Q: What does r²SCAN give for Fe₂CuGa (space group P4/mmm)?
A: The resistivity times mean free path along worst axis is 10.2 ×10⁻¹⁶ Ω m² and the spin polarisation of current is 58 %.

Q: What does r²SCAN give for Sr₄Mg₃Ir₂ (space group C2/m)?
A: The resistivity times mean free path along worst axis is 40.9 ×10⁻¹⁶ Ω m².

Task: estimate the r²SCAN result for TbMn₆Sn₆ (space group P6/mmm).
Answer: resistivity times mean free path along worst axis 25.9 ×10⁻¹⁶ Ω m² and spin polarisation of current 42 %

Q: What does r²SCAN give for TiNb₂C₂ (space group C2/c)?
A: The resistivity times mean free path along worst axis is 24.6 ×10⁻¹⁶ Ω m².

Q: What does r2SCAN+rVV10 give for marcasite-type PtBi₂?
A: The resistivity times mean free path along worst axis is 19.8 ×10⁻¹⁶ Ω m².

Task: estimate the r²SCAN result for Y₂Rh₅AgGe₂ (space group P4/mbm).
Answer: resistivity times mean free path along worst axis 27.8 ×10⁻¹⁶ Ω m²

Task: estimate the r²SCAN result for HfV2Mo (space group Immm).
Answer: resistivity times mean free path along worst axis 17.7 ×10⁻¹⁶ Ω m²

Q: What does r²SCAN give for Ce₂RhN₃ (space group Immm)?
A: The resistivity times mean free path along worst axis is 463 ×10⁻¹⁶ Ω m².